Computed values

rev-vdW-DF2//r2SCAN+rVV10 predicts that the reaction MoOF4 → MoOF3* + F* (opening one of the surface's Si-O bonds) on amorphous SiO₂ film surface with an areal OH density of 4.1/nm² (1.45 nm² supercell) (remark: not checked against measurements; one patch of a glass that a learned potential made; the slab has a lower form) has an energy of the adsorbed products relative to the separated reactants of -1.17 eV.
r2SCAN+rVV10//rev-vdW-DF2 predicts that the reaction TiF4* + Al* → TiF3* + AlF* on Al-terminated γ-TiAl(110) (remark: this method puts whole depositions too far uphill; the energy of spin polarization is rev-vdW-DF2's; the slab's lower magnetic state isn't used) has a reaction energy at infinite separation of the adsorbed species of 0.05 eV.